First-principles data

InSBr (C2/m, monoclinic) / rVV10 (remark: without LO-TO splitting) / highest phonon wavenumber at q = 0 (without LO–TO splitting): 294 1/cm
RbCdCl3 (P63/mmc, hexagonal) / HSE06 hybrid DFT (remark: without LO-TO splitting) / highest phonon wavenumber at q = 0 (without LO–TO splitting): 252 1/cm
Sc3CuIn3Si2 (P-62m, hexagonal) / PET-OMAD-S (machine-learned potential) (remark: without LO-TO splitting) / highest phonon wavenumber at q = 0 (without LO–TO splitting): 301 1/cm
TaTe2H (R3m, rhombohedral) / rev-vdW-DF2 (remark: without LO-TO splitting) / highest phonon wavenumber at q = 0 (without LO–TO splitting): 929 1/cm
Ti3Ni2Ga (P4/mmm, tetragonal) / DFT (PBEsol) (remark: without LO-TO splitting) / highest phonon wavenumber at q = 0 (without LO–TO splitting): 273 1/cm
SrMgZnGa2 (I-4m2, tetragonal), +1.5% biaxial strain in the (110) plane, other dimensions held / DFT (PBEsol) (remark: without LO-TO splitting) / highest phonon wavenumber at q = 0 (without LO–TO splitting): 238 1/cm
B2 IrAl (Pm-3m), -0.75% uniaxial strain along [001] / HSE06 hybrid DFT (remark: without LO-TO splitting) / highest phonon wavenumber at q = 0 (without LO–TO splitting): 295 1/cm
K5LiO2Po (P4/mmm) / DFT (PBEsol) (remark: without LO-TO splitting) / highest phonon wavenumber at q = 0 (without LO–TO splitting): 778 1/cm